{"compound": "Ca2MgAg3Al4", "space_group": "P-4m2", "system": "neutral Al(Ca) center, supercell size: 30 atoms, reference: pure elements", "method": "r2SCAN", "remark": "doubtful: it includes the strain energy of another functional's geometry", "formation energy [eV]": 1.32}
{"compound": "ZrMnPt2", "space_group": "P4/mmm", "system": "neutral V(Mn) center, supercell size: 32 atoms, reference: pure elements", "method": "PBEsol", "formation energy [eV]": 1.08}
{"compound": "K3CuC4N4", "space_group": "R3c", "system": "neutral V(C) center (3-fold site), supercell size: 48 atoms, reference: pure elements", "method": "HSE06", "remark": "doubtful: it includes the strain energy of another functional's geometry", "formation energy [eV]": 3.40}
{"compound": "Ga4Al3As7", "space_group": "P1", "system": "neutral As-on-Ga antisite (site 2 of 2), 42-atom cell, from the pure elements", "method": "r²SCAN+D3(BJ)", "remark": "doubtful: it includes the strain energy of another functional's geometry", "formation energy [eV]": 2.33}